Simulation summary

rev-vdW-DF2 run on Sn4C3Ge (R3m, no. 160), biaxial ε∥ = +2.4%, (0001) plane finished: volume = 19.6 Å³/atom
MACE-MPA-0 (machine-learned potential) run on Bi4Pt4GdLa3 (P-43m, no. 215), under uniaxial strain of +1.5% in the [001] direction finished: volume = 27.6 Å³/atom
vdW-DF-cx run on AgYLiP2 (Pmmm, no. 47), under uniaxial strain of +1% in the [010] direction finished: volume = 17.3 Å³/atom
PBE run on Al2GaInN4 (P-42m, no. 111), 5 GPa finished: volume = 11.8 Å³/atom